Calculated properties

At the hybrid DFT (HSE06) level, Zn$_4$Nb (space group R$\bar{3}$m, #166) shows a mean density of states in a window of roughly ±0.2 eV centred on E$_F$ of 0.438 states/eV per atom.
At the DFT (r2SCAN) level, AuSc$_2$Mg$_2$ (space group I4/mmm, #139) shows a formation energy from the elements of -0.4 eV per atom.
At the TM level, MnNa$_2$TeO$_6$ (space group R3, #146) (ferromagnetic (10$\bar{1}$0) planes stacked antiferromagnetically) shows a maximum spin magnetic moment on a single atom of 2.693 Bohr magnetons.
At the rev-vdW-DF2 level, TiAg$_2$Cl$_6$ (space group R$\bar{3}$, #148) shows a calculated E$_g$ (direct) of 1.493 eV.